compound; symmetry; system; method; electron work function [eV]
CrB-type manganese monoboride; -; (001) surface plane, 4.4 Å slab; DFT-LDA; 4.60
Bi2 Ca1 In2; P6₃/mmc, hexagonal; (0001) surface plane, 9.2 Å slab; GGA-PBEsol; 3.98
Pt6 Si1 Y2; R3̄m, rhombohedral; (0001) surface plane, 17.3 Å slab; r2SCAN+SOC; 4.83
As2 Hf1 Ni1; P4/nmm, tetragonal; (100) surface plane, 5.7 Å slab; HSE06 hybrid DFT; 4.60